Simulation summary

Crystal, Space group, Theory, VRH shear modulus G [GPa], Hill-averaged Young's modulus [GPa], Elastic modulus C11 [GPa], Elastic modulus C12 [GPa], Elastic modulus C13 [GPa], Elastic modulus C33 [GPa]
HfWC2, "P4/mmm, no. 123", MACE-MPA-0 (machine-learned potential), 196.2, 493.8, 621.8, 257.2, 164.6, 650.1